[PBEsol] rhombohedral Cd3MgSeTe3 (R3m): formation enthalpy = -0.54 eV atom⁻¹
[PBEsol] monoclinic Nb3Ti4 (P21/m), neutral vacancy on the niobium sublattice (V(Nb)) (site 2 of 3), supercell of 28 atoms, under niobium-rich conditions: E_f = 1.98 eV
[PBEsol] TiRh2Si (I4/mmm), (100) surface, 3.9 Å film: vacuum work function = 4.22 eV
[r2SCAN+D3(BJ)] RbCu2Br3 (Cmcm), neutral Cu vacancy, 24-atom cell: total spin moment per cell = 1 Bohr magnetons, largest on-site spin moment = 0.146 Bohr magnetons